{"formula": "4H-SiC", "sg": "P6₃mc", "case": "interstitial iridium (Irᵢ), 4H polytype, charge 0, spin 1/2, about C1 symmetry, nucleus: C with 4 Si at 1.82 to 1.90 Å, 2.84 Å from the atom with the most spin", "xc": "HSE", "¹³C Fermi contact term a [MHz]": 18.9, "b(¹³C) (where A∥ = a + 2b) [MHz]": 2.95, "Voronoi atomic spin population ρ [electrons]": 0.027, "PAW-sphere s spin population of the atom [electrons]": 0.003, "p-projected spin magnetization within the atom's PAW sphere [electrons]": 0.014}
{"formula": "diamond (C)", "case": "aluminum–carbon defect pair (Al_{C}–Cᵢ), charge -2, spin 1/2, about Cs symmetry, nucleus: C with 4 C at 1.43 to 1.60 Å, 2.25 Å from the atom with the most spin, mean of 2 alike", "xc": "HSE", "¹³C Fermi contact term a [MHz]": 35.0, "b(¹³C) (where A∥ = a + 2b) [MHz]": 3.31, "Voronoi atomic spin population ρ [electrons]": 0.028, "PAW-sphere s spin population of the atom [electrons]": 0.005, "p-projected spin magnetization within the atom's PAW sphere [electrons]": 0.014}